Simulation summary

According to transition-state theory on rev-vdW-DF2//r2SCAN+rVV10, the reaction O-H* + Hf(MeCp)2Me(OMe) → O-Hf(MeCp)2(OMe)* + CH4 (Hf(MeCp)2Me(OMe) = methoxo(methyl)bis(methylcyclopentadienyl)hafnium) on methyl-functionalized amorphous SiO$_2$ (model of SiOCH) with 2.8 Si-CH$_3$/nm² and 1.4 OH/nm² (1.45 nm² cell, gas at 10 Pa) (remark: this method missed its lab check on sticking probabilities; one patch of a glass that a learned potential made; the slab may have a lower form; with estimated vibrations) has a log10(k/s⁻¹) from the adsorbed state at 250 °C of 6.2.